DFT results

## Ag8Pd (space group P-3m1)
DFT (PBEsol) results
density of states within about 0.2 eV of the Fermi level: 0.294 states/eV per atom

## SrZn6 (space group P4/mmm)
r2SCAN meta-GGA results
density of states within about 0.2 eV of the Fermi level: 0.479 states/eV per atom

## Fe6GaAl (space group P4/mmm)
r2SCAN+SOC results
density of states within about 0.2 eV of the Fermi level: 0.418 states/eV per atom
largest spin moment on one atom: 2.546 μB
largest orbital moment on one atom, in size: 0.048 μB

## Ru5Au (space group P4/mmm)
DFT-LDA results
density of states within about 0.2 eV of the Fermi level: 1.062 states/eV per atom

## Zr6CoSe2 (space group P-62m)
optPBE-vdW results
remark: doubtful: the k-mesh, or the interpolation on it, may be too coarse
density of states within about 0.2 eV of the Fermi level: 0.655 states/eV per atom

## La2Nb2C3 (space group C2/m)
DFT (PBEsol) results
density of states within about 0.2 eV of the Fermi level: 0.747 states/eV per atom

## Co3Sn2AgIn2 (space group R3m), on the lattice of Co3Ni2AgIn2
r2SCAN meta-GGA results
density of states within about 0.2 eV of the Fermi level: 0.513 states/eV per atom
spin polarisation near the Fermi level: -34.01 %
largest spin moment on one atom: 0.976 μB

## La2Fe2CoPtB4 (space group C222), [001] axis strained uniaxially by -0.75%
HSE06 hybrid DFT results
density of states within about 0.2 eV of the Fermi level: 0.271 states/eV per atom
energy relative to the unstrained cell: 0.807 meV/atom
uniaxial stress, positive in tension: -2.497 GPa

## IrCo4Ni2 (space group R3m), -1% (0001) biaxial strain
BEEF-vdW results
density of states within about 0.2 eV of the Fermi level: 1.149 states/eV per atom
spin polarisation near the Fermi level: -51.00 %
largest spin moment on one atom: 1.724 μB

## TiPdAl (space group P63/mmc)
DFT-LDA results
density of states within about 0.2 eV of the Fermi level: 0.712 states/eV per atom

## Ti2RuGe2 (space group P4/mbm)
r2SCAN+SOC results
density of states within about 0.2 eV of the Fermi level: 0.527 states/eV per atom

## CoNi2Ga (space group P4/mmm)
DFT-LDA results
density of states within about 0.2 eV of the Fermi level: 1.143 states/eV per atom
mean Fermi velocity: 2.135 10⁵ m/s
spin polarisation near the Fermi level: -49.76 %
shear modulus (Hill average): 81.71 GPa
Young's modulus (Hill average): 218.7 GPa
elastic constant C11: 264.3 GPa

## TiZr3C3 (space group R3m), fixed TiNb3C3 cell
r2SCAN meta-GGA results
density of states within about 0.2 eV of the Fermi level: 0.267 states/eV per atom

## Cu3Ge (space group Pm-3m), +0.75% shear strain between [001] and [110]
PBEsol+D3(BJ) results
density of states within about 0.2 eV of the Fermi level: 0.294 states/eV per atom
mean Fermi velocity: 10.11 10⁵ m/s
energy relative to the unstrained cell: 0.187 meV/atom
shear stress: 0.656 GPa

## Ta2Nb4FeIr (space group Pm), fixed Ta2V4FeIr cell
r2SCAN meta-GGA results
density of states within about 0.2 eV of the Fermi level: 0.585 states/eV per atom

## SrMoPO2 (space group P4/mmm)
optB88-vdW results
density of states within about 0.2 eV of the Fermi level: 0.331 states/eV per atom

## D022 Pd3In, shear strain of +1.2% between the [100] and [001] directions
DFT (PBEsol) results
density of states within about 0.2 eV of the Fermi level: 0.442 states/eV per atom
mean Fermi velocity: 5.908 10⁵ m/s
energy relative to the unstrained cell: 0.636 meV/atom
shear stress: 1.065 GPa

## RuCu3Al3 (space group R3m)
DFT-LDA results
density of states within about 0.2 eV of the Fermi level: 0.539 states/eV per atom

## CoNiAl3 (space group Imm2), +1% biaxial strain parallel to (100), zero out-of-plane strain
DFT-LDA results
density of states within about 0.2 eV of the Fermi level: 0.637 states/eV per atom

## B2 TiRu (space group Pm-3m)
r2SCAN meta-GGA results
density of states within about 0.2 eV of the Fermi level: 0.232 states/eV per atom
mean Fermi velocity: 6.952 10⁵ m/s

## CrPt6Al (space group P4/mmm), fixed CrPt6In cell
DFT (PBEsol) results
density of states within about 0.2 eV of the Fermi level: 1.161 states/eV per atom
spin polarisation near the Fermi level: 45.95 %
largest spin moment on one atom: 2.706 μB
magnetocrystalline anisotropy (positive for an easy axis): -0.042 meV/atom
magnetocrystalline anisotropy per volume (positive for an easy axis): -0.439 MJ/m³
orbital moment of the most magnetic element: 0.138 μB

## Zr3Ir2Cu (space group Cmmm), -4.5% axial strain along [001] at fixed cross-section
r2SCAN meta-GGA results
density of states within about 0.2 eV of the Fermi level: 0.633 states/eV per atom
uniaxial stress, positive in tension: -10.65 GPa

## Cr3Mo5 (space group Im-3m)
DFT (PBEsol) results
density of states within about 0.2 eV of the Fermi level: 0.673 states/eV per atom
shear modulus (Hill average): 119.2 GPa
Young's modulus (Hill average): 312.7 GPa
elastic constant C11: 491.9 GPa
elastic constant C12: 168.4 GPa
elastic constant C44: 97.05 GPa

## Fe3Ni5 (space group P4/mmm)
DFT (PBEsol) results
density of states within about 0.2 eV of the Fermi level: 0.781 states/eV per atom
spin polarisation near the Fermi level: -44.44 %
largest spin moment on one atom: 2.536 μB

## BaSn (space group R-3m)
mBEEF results
remark: doubtful
density of states within about 0.2 eV of the Fermi level: 0.642 states/eV per atom
mean Fermi velocity: 6.368 10⁵ m/s
energy relative to the P63/mmc structure: 228.0 meV/atom

## Sr2CaRuO6 (space group I4/m), -1.6% (001) biaxial strain
DFT-LDA results
density of states within about 0.2 eV of the Fermi level: 0.458 states/eV per atom
spin polarisation near the Fermi level: 50.60 %
largest spin moment on one atom: 0.874 μB
energy relative to the unstrained cell: 4.628 meV/atom
mean in-plane stress, positive in tension: -3.861 GPa

## ordered Ta0.5Nb0.5RuCo2 (space group Pmm2)
r2SCAN meta-GGA results
density of states within about 0.2 eV of the Fermi level: 0.932 states/eV per atom

## HfTa3CN2 (space group Imm2)
DFT-LDA results
density of states within about 0.2 eV of the Fermi level: 0.418 states/eV per atom

## SrEu4Ag5 (space group P4/mmm), on the lattice of SrCa4Ag5
HSE06 hybrid DFT results
remark: doubtful
density of states within about 0.2 eV of the Fermi level: 0.585 states/eV per atom

## CdIr2Ga2 (space group P4/mbm)
HSE06 hybrid DFT results
density of states within about 0.2 eV of the Fermi level: 0.198 states/eV per atom

## V6CuTeSe (space group P-6), fixed Ti6CuTeSe cell
HISS+SOC results
density of states within about 0.2 eV of the Fermi level: 0.297 states/eV per atom

## PdAu3In6 (space group P3m1)
r2SCAN meta-GGA results
density of states within about 0.2 eV of the Fermi level: 0.365 states/eV per atom